DFT results

- Ca4Zn (No. 139): r²SCAN mean Bader basin volume (Ca) 31.5 Å³, mean Bader basin volume (Zn) 47.7 Å³
- Mg2VO3(PO4) (No. 8): r²SCAN mean Bader basin volume (Mg) 5.0 Å³, mean Bader basin volume (V) 6.9 Å³, mean Bader basin volume (P) 2.7 Å³, mean Bader basin volume (O) 15.0 Å³
- AgZn3(CO3)4 (C2): r²SCAN mean Bader basin volume (Ag) 15.8 Å³, mean Bader basin volume (Zn) 8.8 Å³, mean Bader basin volume (C) 2.9 Å³, mean Bader basin volume (O) 12.5 Å³
- RuAu5Zn6 (No. 65): r²SCAN mean Bader basin volume (Ru) 17.0 Å³, mean Bader basin volume (Au) 19.4 Å³, mean Bader basin volume (Zn) 11.4 Å³
- K6H2Cl3F (No. 12): r²SCAN+rVV10 mean Bader basin volume (K) 21.9 Å³, mean Bader basin volume (H) 21.5 Å³, mean Bader basin volume (Cl) 36.6 Å³, mean Bader basin volume (F) 20.8 Å³
- NaFeCr2O8 (No. 12): r²SCAN+U mean Bader basin volume (Na) 8.7 Å³, mean Bader basin volume (Fe) 7.5 Å³, mean Bader basin volume (Cr) 7.3 Å³, mean Bader basin volume (O) 16.1 Å³
- Np2NCl3 (C2/m): r²SCAN+U mean Bader basin volume (Np) 20.8 Å³, mean Bader basin volume (N) 16.3 Å³, mean Bader basin volume (Cl) 30.1 Å³
- La6Rh3Zn (No. 11): r²SCAN mean Bader basin volume (La) 27.5 Å³, mean Bader basin volume (Rh) 32.9 Å³, mean Bader basin volume (Zn) 34.6 Å³
- Mg12In6Al (No. 148): r²SCAN mean Bader basin volume (Mg) 9.8 Å³, mean Bader basin volume (In) 49.2 Å³, mean Bader basin volume (Al) 33.6 Å³
- MgNi2Ga (No. 123): r²SCAN mean Bader basin volume (Mg) 5.4 Å³, mean Bader basin volume (Ni) 16.7 Å³, mean Bader basin volume (Ga) 12.4 Å³
- AgGaSeS (No. 9): r²SCAN mean Bader basin volume (Ag) 22.5 Å³, mean Bader basin volume (Ga) 13.6 Å³, mean Bader basin volume (Se) 30.1 Å³, mean Bader basin volume (S) 26.2 Å³
- YSc2Mg2 (No. 63): r²SCAN mean Bader basin volume (Y) 23.9 Å³, mean Bader basin volume (Sc) 21.5 Å³, mean Bader basin volume (Mg) 29.0 Å³
- Ba2Rh3IrO12 (R3m): r²SCAN mean Bader basin volume (Ba) 27.4 Å³, mean Bader basin volume (Rh) 10.4 Å³, mean Bader basin volume (Ir) 10.5 Å³, mean Bader basin volume (O) 12.8 Å³
- W8Mo (I4/mmm): r²SCAN mean Bader basin volume (W) 16.0 Å³, mean Bader basin volume (Mo) 14.8 Å³
- C8H12N2O3 (No. 4): r²SCAN+rVV10 mean Bader basin volume (C) 6.9 Å³, mean Bader basin volume (H) 5.5 Å³, mean Bader basin volume (O) 17.2 Å³, mean Bader basin volume (N) 11.8 Å³
- Ti6NiP2 (No. 189): r²SCAN mean Bader basin volume (Ti) 11.5 Å³, mean Bader basin volume (Ni) 19.9 Å³, mean Bader basin volume (P) 21.7 Å³